First-principles data

r²SCAN+SOC run on Sc₃BiTe₂(001) surface in Immm, film thickness 12.4 Å finished: calculated VBM–CBM gap = 0.00 eV
GW (G0W0@r²SCAN) run on GeSi5N8 in I-4 finished: calculated maximum bandgap in the neighbourhood of the Fermi energy = 5.459 eV, calculated HOMO-LUMO gap = 5.459 eV
HSE06 run on Si₄C(110) surface in I4₁/amd, film thickness 9.9 Å finished: electronic density of states near the Fermi level (within about 0.2 eV) = 0.163 states/eV per atom
HSE06 run on TiTa5NiPt in Pmm2 finished: longitudinal acoustic velocity (polycrystalline average) = 4.946 km s⁻¹, shear sound speed (polycrystalline) = 2.735 km s⁻¹, ΘD (elastic) = 356.6 K
PBEsol run on UOS in P4/nmm, (100) surface, 3.7 Å film finished: surface formation energy = 0.61 J/m2
HISS run on zincblende CdS in F4̄3m finished: calculated maximum bandgap in the neighbourhood of the Fermi energy = 2.569 eV, calculated HOMO-LUMO gap = 2.569 eV [lab value: band gap = 2.42 eV (sphalerite, 298 K)]
MACE-MPA-0 (machine-learned potential) run on In₄Ta₃NbO₁₆ in C2 finished: ΔHf = -2.44 eV atom⁻¹
PBEsol+D3(BJ) run on AuInTe₂ in P2₁, point defect Se_Te (4-fold site), substituted fraction x = 1/16 (remark: doubtful: it includes the strain energy of another functional's geometry) finished: energy of substitution = -0.16 eV
HSE06 run on Ca₆GeO₈ in Fm3̄m, neutral point defect Ge_Ca, 30-atom supercell, referenced to the pure elements finished: energy of formation = 4.74 eV
r2SCAN run on In₂GaP₂Sb(100) surface in I4̄m2, film thickness 4.2 Å finished: calculated lowest direct band-gap energy E_dir = 0.768 eV
r2SCAN run on Mg3RhGa2 in Immm, (010) surface, 8.8 Å film finished: surface formation energy = 1.02 J/m2
SevenNet-0+D3(BJ) (machine-learned potential) run on Zn₁₂SbAs₇O₂₄ in P1 finished: ΔHf = -1.38 eV atom⁻¹
PET-OMat-S (machine-learned potential) run on PtGe₂(110) surface in Pnnm, film thickness 12.7 Å finished: surface formation energy = 0.86 J/m2
BLYP+D3(BJ) run on Sr₂InSbO₆ in C2/m, neutral point defect V_O (4-fold site), 30-atom supercell, referenced to the pure elements (remark: doubtful: it includes the strain energy of another functional's geometry) finished: energy of formation = 3.28 eV
PBEsol run on Ta₂IrAl₃ in P6₃/mmc, neutral point defect Ir_Al, periodic cell with 36 atoms finished: electronic density of states near the Fermi level (within about 0.4 eV) = 0.558 states/eV per atom
PET-OMat-S (machine-learned potential) run on GdMn₂Si₂(100) surface in I4/mmm, film thickness 5.8 Å finished: surface formation energy = 2.31 J/m2
HSE06 run on ScZrSnC(101̄0) surface in P6₃mc, film thickness 11.6 Å finished: vacuum work function = 3.30 eV
r2SCAN run on Li₅Cu in Amm2 finished: calculated VBM–CBM gap = 0.00 eV
r²SCAN+D3(BJ) run on WMoSSe₃ in P6̄m2, neutral point defect Se_W (next to 6 S), periodic cell with 36 atoms finished: average nearest-neighbor outward relaxation at the defect site = 0.133 Å, largest host-atom relaxation distance = 0.184 Å
r2SCAN run on Co₂AlSi₂ in P3̄m1, point defect Pt_Al, substituted fraction x = 1/6 finished: a-axis length = 3.922 Å, unit-cell parameter c = 4.580 Å, avg. dopant–NN distance (6 neighbors) = 2.455 Å, relative variation of the volume per atom = 1.383 %
HISS+SOC run on Li₄CuNBr₂(100) surface in Immm, film thickness 3.6 Å finished: electron affinity = 2.19 eV
r2SCAN run on Ca₆ZnAl in C2/m, neutral point defect V_Zn, periodic cell with 32 atoms finished: electronic density of states near the Fermi level (within about 0.4 eV) = 0.831 states/eV per atom
PBEsol+DMFT run on Fe₅B₂Si in Fmmm finished: largest screened d-shell local moment in the paramagnetic phase = 0.867 μ_B, maximum instantaneous local moment of a d shell = 1.904 μ_B
r²SCAN-L run on RaCaScSbO₆ in F4̄3m finished: effective mass of electrons = 0.60 m₀